Simulation summary

HSEsol run on orthorhombic Mg3PdAu5Zn3 (space group Imm2, no. 44), +1.5% uniaxial strain along [100] finished: calculated band gap = 0.0 eV